## Sc8PTe4S3 [R-3m]
DFT (r2SCAN) results
reflectance dip wavelength: 450 nm
dip reflectance: 25 %

## Ba2ScAsO6 [Fm-3m]
DFT (r2SCAN) results
band gap pressure coefficient: 51.0 meV/GPa
computed volumetric deformation potential of the energy gap: -8.27 eV
computed logarithmic volume derivative of the minimum direct bandgap: -8.31 eV
K: 162 GPa

## Al3IrZr2 [R-3m]
DFT (r2SCAN) results
L*: 80
a* coordinate in CIELAB color space: 1
b*: 8
colour coordinate C* (CIELAB): 8

## SnIn9Mg2 [P4/mmm]
DFT (r2SCAN) results
L*: 96
a* coordinate in CIELAB color space: 0.00
b*: 0.00
colour coordinate C* (CIELAB): 0.00

## GaEu3O6 [Cmc2_1]
DFT (r2SCAN) results
m*_h,a: 2.5 m0
hole effective mass along [010]: 7.5 m0
hole effective mass along [001]: 11 m0

## K2AgRhCl6 [P-3m1]
r2SCAN+rVV10 results
electron DOS mass m_de: 3.4 m0
effective density of states in the conduction band at room temperature: 1.6e+20 per cm³
energy separation to the next conduction band: 0.38 eV
hole eff. mass: 3.0 m0
density of states effective mass of holes: 5.7 m0
effective DOS N_v (T = 300 K): 3.4e+20 per cm³

## CrIn2CsF6 [Pnnm]
r2SCAN+U results
electron DOS mass m_de: 0.75 m0
effective density of states in the conduction band at room temperature: 1.6e+19 per cm³
spacing of the two lowest conduction bands in the spin channel of the CBM: 0.36 eV
separation between E_c↑ and E_c↓: 0.51 eV
hole eff. mass: 6.0 m0
density of states effective mass of holes: 5.8 m0

## NiGdP [P6_3/mmc]
DFT (r2SCAN) results
cell volume per atom: 17 Å3/atom

## BiGd3O4Br4 [Amm2]
r2SCAN+rVV10 results
Θ_CW: -16 K

## VHf3P4 [P3m1]
DFT (r2SCAN) results
remark: metallic, and in good metals electrons carry most of the heat
B/G: 1.46
longitudinal speed of sound: 5.48 km/s
v_t: 3.28 km/s
Debye sound velocity v_D: 3.63 km/s
Debye temperature θ_D: 418 K
lower limit of lattice thermal conductivity: 1.0 W/m-K

## Al8Rh4Ti3 [Fm-3m]
DFT (r2SCAN) results
average Ti Bader charge: 1.30 e
average Rh Bader charge: -4.12 e
average Al Bader charge: 1.57 e

## CrMn2ZnO6 [P1]
hybrid DFT (HSE06) results
magnitude of the largest Mn magnetic moment within atomic spheres: 3.37 μB
magnitude of the largest Cr magnetic moment within atomic spheres: 2.41 μB